{"compound": "Al(iPr-amd)Cl2 adsorbed on Al/Cu-terminated η2-CuAl(001) (axes b < c < a)", "system": "iPr-amd: N,N'-diisopropylacetamidinate", "method": "rev-vdW-DF2", "longest Al-N bond length within the adsorbate [Å]": 2.15, "longest C-N bond length within the adsorbate [Å]": 1.51, "longest Al-Cl bond length within the adsorbate [Å]": 2.53}